Formula  Case  Functional  Remark  Result
Cl substituting for Co at the coincidence interface of Si-terminated CoSi2(111) with N-terminated WC-type TaN(0001)  1 solute per 0.86 nm², 7:12 surface unit cell match, twist angle 10.9°, TaN strain -2.2% and -2.2%  DFT-PBEsol  not checked against measurements; an idealized interface, with no sites tried inside the TaN; a lower structure may exist; the clean interface may be only metastable  segregation energy at the most stable site, relative to a substitutional site in bulk CoSi2 (negative = favorable segregation) -1.58 eV
substitutional C on the Si sublattice at the Σ5 (310)/[001] STGB in fluorite CoSi2  replacing Si at the most compressed boundary site, coverage of one solute atom per 0.89 nm²  DFT-r2SCAN  not checked against measurements  segregation energy from substitutional solution in the CoSi2 bulk (negative when the solute is bound) -0.75 eV
Cl substituting for Si at the coincidence interface of Si-terminated CoSi2(111) with two sheets of graphene  substituting on the most compressed Si site, one solute atom per 1.10 nm², matched at 3:7 surface cells, rotated by 10.9°, graphene strained by 0.1% and 0.1%  r2SCAN+rVV10  not checked against measurements; an idealized interface, with no sites tried inside the graphene  segregation energy from substitutional solution in the CoSi2 bulk (negative when the solute is bound) -0.35 eV
Cl substituting for Si at the coincidence interface of Si-terminated CoSi2(111) with bcc Ta(110)  A = 1.22 nm² per solute, coincidence lattice of 5:8 surface meshes, azimuthal rotation 24.7°, Ta strained by 0.5% and -1.5%  RPBE  not checked against measurements; an idealized interface, with no sites tried inside the Ta  segregation energy at the most stable site, relative to a substitutional site in bulk CoSi2 (negative = favorable segregation) -0.74 eV
titanium substituted for silicon at the coincidence interface between silicon-terminated CoSi2(111) and beta-Si3N4(0001)  1 solute per 0.49 nm², 4:1 surface unit cell match, twist angle 0°, Si3N4 strain -1.2% and -1.2%  RPBE  not checked against measurements; an idealized interface, with no sites tried inside the Si3N4  segregation energy at the most stable site, relative to a substitutional site in bulk CoSi2 (negative = favorable segregation) -0.20 eV
Si substituting for Co at the coincidence interface of Si-terminated CoSi2(111) with Ti(0001)  1 antisite per 0.86 nm², 7:12 surface-cell coincidence, twist 10.9°, Ti strain -2.2% and -2.2%  RPBE  not checked against measurements; an idealized interface, with no sites tried inside the Ti; the partner has distorted; the interface was relaxed in a higher electronic state  segregation energy at the most stable site, relative to a substitutional site in bulk CoSi2 (negative = favorable segregation) -0.24 eV